bare Ru(0001) versus amorphous Si3N4 with 4.3 NH2 and 4.3 NH per nm², initial uptake of bis(ethylcyclopentadienyl)ruthenium after the inhibitor benzotriazole (100 Pa; a layer with a one-molecule gap in each cell wherever it stays), precursor at 10 Pa by transition-state theory on rev-vdW-DF2//r²SCAN+rVV10 (no better than guessing on published processes) (remark: this method missed its lab check on sticking probabilities; first steps on ideal surfaces, not a film's selectivity; one patch of a glass that a learned potential made; the slab has a lower form; this approach missed its lab check on selectivity; uptake on Ru(0001) may be too high) -> log10 of the Ru(0001)/Si3N4 uptake rate ratio at 150 °C 28.8, log10 of the Ru(0001)/Si3N4 uptake rate ratio at 250 °C 24.3, log10 of the Ru(0001)/Si3N4 uptake rate ratio at 350 °C 21.2